amorphous InGaZnO4 (cooled at 3 K/ps), Zn atom (bonded to 4 O; 3.26 Å from the defect) at interstitial H (charge -1; as a hydroxyl; nearest metals Zn at 2.5 Å, Zn at 2.6 Å, Ga at 2.7 Å, Zn at 2.8 Å and Ga at 3.2 Å) by HSE06 on r²SCAN geometries (remark: such values missed their lab check; a learned potential made the glass; metals trap two of the electrons, and in HSE06 such forms are almost never as stable as charge +1; includes a lasting rearrangement of the glass) => quadrupole coupling C_Q of ⁶⁷Zn 26.8 MHz